Calculations on the transition state for diffusion of N into the Si-terminated hexagonal MoSi2(10-11) surface (4 N adatoms per cell (5.6 per nm²), the least tightly bound one between its lowest-energy adsorbed and absorbed (up to 2.15 Å deep) states, the rest staying on the surface) with rev-vdW-DF2 (remark: the layer reconstructs the surface, and other reconstructions may be lower; a whole plane shifted sideways, so it may depend on the slab's size; the saddle leads to a state with another adatom moved) yield a vertical offset of N above the highest atoms of the clean substrate of 0.03 Å, a distance between N and the closest Si atom of 1.70 Å, a distance between N and the closest Mo atom of 2.20 Å, a distance from N to its nearest N neighbor in the adlayer of 2.80 Å and a Bader effective charge of N of -1.95 e.